Simulation summary

When Mn<sub>3</sub>O<sub>5</sub>(OH) in Cm, no. 8 is calculated with r2SCAN+U, the formation energy from the elements is -1.8 eV per atom.

When CuF2 in Pbca is calculated with r2SCAN, the formation energy from the elements is -1.8 eV per atom. As measured, CuF2 (distorted rutile) has a formation enthalpy of -543 kJ/mol.

When PbNi<sub>2</sub>ScO<sub>6</sub> in R3, no. 146 is calculated with r2SCAN+U, the formation energy from the elements is -1.8 eV per atom.

We ran r2SCAN+rVV10 on C<sub>19</sub>H<sub>13</sub>ClO<sub>2</sub> in P2<sub>1</sub>, no. 4 and found that its formation energy from the elements is -0.1 eV per atom.